compound  system  method  remark  maximum Gibbs energy rise from the reactants or any minimum to a later transition state at 25 °C [kJ mol⁻¹]  base-10 logarithm of the per-bond Eyring rate in s⁻¹ at 25 °C and an etchant concentration of 1 mol L⁻¹
wet chemical oxidation of the Si-Si bond of Si(OH)$_3$-SiH$_3$ (Si cluster model) with aqueous H$_2$O$_2$  no additional explicit water molecules, 1 M etchant, stepwise oxidation  LC-ωPBE-D3(BJ)/SMD//B3LYP-D4  this method missed its lab check  126.5  -9.4
splitting of the silicon model compound Si(SiH$_3$)$_2$(OH)-SiH$_3$ at the Si-Si bond by the H$_2$F$_3$⁻ anion in water  plus 3 explicit H2O, etchant conc. 1 M, proceeding associatively  ωB97M-V/C-PCM//B3LYP-D4  this method missed its lab check  82.5  -1.7